Simulation summary

[r2SCAN meta-GGA] Ir in #225, shear plane (111), shear direction [11-2], constant isotropic confining pressure 4 GPa, all other stresses relaxed, stress and strain zeroed after pressurization (remark: past the first instability in r2SCAN): smallest iridium–iridium separation at maximum stress between atoms that were neighbours at zero strain = 2.67 Å, d_max(Ir–Ir) at peak stress over the neighbour pairs of the undeformed lattice = 2.94 Å